Task: estimate the r2SCAN ΔSCF on r2SCAN+rVV10 geometries result for a C atom (in C6H16NSi; bonded to H, N and 2 C; one of 2 alike) of reacted SiH3(NiPr2) (split into C6H16NSi (on Hf and O) and H (on Hf)) on clean (001)-oriented monoclinic HfO<sub>2</sub> surface (surface coverage 0.95 nm⁻²) (remark: its lab check passed, but had no case like this; the surface is metastable, as it has a lower form; other products may be lower).
Answer: binding energy E<sub>b</sub> of the carbon 1s level with respect to the vacuum level of the surface without adsorbates (calibrated to one measured line) 291.25 eV

Task: estimate the transition-state theory on RPBE//r2SCAN+rVV10 result for the etch step (*O)2SiF2 + Cl(g) → (*O)SiClF2 + *O• (Cl• breaking the Si-O back bond, from the Si side) on amorphous SiO2 with 4.1 F per nm² (at a site where one Si atom starts bonded to F at 1.56, F at 1.58, O at 1.60, O at 1.61 Å, 1.45 nm² cell) (remark: r2SCAN+rVV10 missed its lab check on barriers; a lower path may exist; one patch of a glass that a learned potential made; one site of one small amorphous model; semilocal DFT tends to lower or remove radicals' barriers; the surface is metastable, as it has a lower form; without the halogen atom's spin-orbit coupling).
Answer: log10(rate/s⁻¹) per free site, from the gas at 1 Torr and 25 °C -20.6, log10(rate/s⁻¹) per free site, from the gas at 1 Torr and 250 °C -9.9 and log10(rate/s⁻¹) per free site, from the gas at 1 Torr and 600 °C -4.1